Simulation summary

Crystal; Space group; Case; Method; Energy above hull after full Na removal [meV atom⁻¹]
monoclinic F2 Mn1 Na2 O4 S1; C2/m; element: Na; r²SCAN; 10
rhombohedral sodium zirconium vanadium selenide NaZr2VSe4; R-3m; element: Na; r2SCAN+rVV10; 102
orthorhombic sodium strontium cobalt fluoride NaSrCo2F7; Imma; element: Na; r²SCAN; 61
orthorhombic sodium manganese oxide NaMn3O6; Cmmm; element: Na; r²SCAN; 373
orthorhombic sodium manganese oxide NaMnO2; Pmmn; -; r2SCAN+U; 193
triclinic F24 Mg1 Na8 Ni4 Sr3; P1; element: Na; r2SCAN+U; 70